Computed values

compound; system; functional; remark; IR intensity per cell with the field normal to the surface [km/mol]
amorphous SiO2 with a surface OH density of 4.1 nm⁻²; "band of the C-C stretch of CH bonded to two C and Ru (the higher in wavenumber of 2 such; 2 modes per cell) at the reacting site before the step O-H* + O-Ru(C5H5)* → (O)2Ru* + CpH (earlier: RuCp2 binds at O-H and loses Cp as CpH), 1.5 nm² supercell"; rev-vdW-DF2; "not checked against measurements; one small patch, and a learned potential made the glass"; 0.3